Calculated properties

crystal & space group & system & method & κL [W m⁻¹ K⁻¹] & kL (no isotope scattering) [W m⁻¹ K⁻¹] & κph with boundary scattering for 100 nm grains [W m⁻¹ K⁻¹] & lattice thermal diffusivity (D_lat) [mm²/s] & CV [MJ/(m³ K)] & heat-capacity-weighted anharmonic linewidth (% of frequency) \\
\hline
Ca4RhO6 & R-3c & at T = 300 K & r2SCAN & 4.5 & 4.5 & 3.6 & 1.7 & 2.70 & 2.1 \\
β-Al2TiO5 & Cmcm & at 600 K & r2SCAN & 6.3 & 6.3 & 4.5 & 1.7 & 3.64 & 5.4 \\
ReTeS & F-43m & at T = 600 K & r2SCAN & 6.2 & 6.3 & 3.7 & 3.3 & 1.86 & 0.70 \\
RbV5S8 & Cm & at T = 600 K & r2SCAN & 2.1 & 2.1 & 1.7 & 0.95 & 2.16 & 3.0 \\